Computed values

[HSE12] LaCuZnGe2 [I-4m2, no. 119]: density of states within about 0.2 eV of the Fermi level = 0.253 states/eV per atom
[PBEsol] Sr2AgGa [R3m, no. 160], using the Sr2CuGa cell parameters: density of states within about 0.2 eV of the Fermi level = 0.914 states/eV per atom, mean Fermi velocity = 3.090 10⁵ m/s